Fe7RuO12 (P1) by r2SCAN with spin-orbit coupling in second variation (remark: hardly tested for such a crystal) => orbital magnetic moment of the most magnetic atom (r2SCAN) 0.018 Bohr magnetons
Bi$_{2}$Mn (P-3m1, trigonal) by r2SCAN with spin-orbit coupling in second variation => orbital magnetic moment of the most magnetic atom (r2SCAN) 0.060 Bohr magnetons
dicobalt boride (Co$_{2}$B) (Pnma, orthorhombic) by r2SCAN with spin-orbit coupling in second variation => orbital magnetic moment of the most magnetic atom (r2SCAN) 0.057 Bohr magnetons
VCr$_{2}$MnTe$_{6}$ (R-3, rhombohedral) by r2SCAN with spin-orbit coupling in second variation => orbital magnetic moment of the most magnetic atom (r2SCAN) 0.035 Bohr magnetons
ThMn4Al8 (I4/mmm) by r2SCAN with spin-orbit coupling in second variation => orbital magnetic moment of the most magnetic atom (r2SCAN) 0.008 Bohr magnetons
Fe9Pd9Pt8 (P4/m) by r2SCAN with spin-orbit coupling in second variation => orbital magnetic moment of the most magnetic atom (r2SCAN) 0.057 Bohr magnetons
barringerite (diiron phosphide) by r2SCAN with spin-orbit coupling in second variation => orbital magnetic moment of the most magnetic atom (r2SCAN) 0.054 Bohr magnetons
FGT (Fe$_{3}$GeTe$_{2}$) (P6$_{3}$/mmc, hexagonal) by r2SCAN with spin-orbit coupling in second variation => orbital magnetic moment of the most magnetic atom (r2SCAN) 0.059 Bohr magnetons
BiMnV$_{2}$Po$_{2}$ (P-3m1, trigonal) by r2SCAN with spin-orbit coupling in second variation => orbital magnetic moment of the most magnetic atom (r2SCAN) 0.073 Bohr magnetons
Mn$_{3}$La$_{5}$N$_{8}$ (P4/mmm, tetragonal) by r2SCAN with spin-orbit coupling in second variation => orbital magnetic moment of the most magnetic atom (r2SCAN) -0.003 Bohr magnetons
double perovskite barium manganese tungstate by r2SCAN with spin-orbit coupling in second variation => orbital magnetic moment of the most magnetic atom (r2SCAN) 0.009 Bohr magnetons
FeTaSi (Pnma, orthorhombic) by r2SCAN with spin-orbit coupling in second variation => orbital magnetic moment of the most magnetic atom (r2SCAN) 0.116 Bohr magnetons